Computed values

crystal & space group & theory & remark & result \\
\hline
CdAu2Sn & Pm & rMS-RPBEl & - & average DOS within approximately ±0.2 eV of the Fermi level 0.329 states/eV per atom; average band velocity magnitude at E$_F$ 9.352 10⁵ m/s \\
Pt$_2$S$_2$SeTe & P3m1 & DFT-LDA & doubtful: it relaxed to a cell whose proportions differ from the given one's by over 8% & average DOS within approximately ±0.2 eV of the Fermi level 0.295 states/eV per atom \\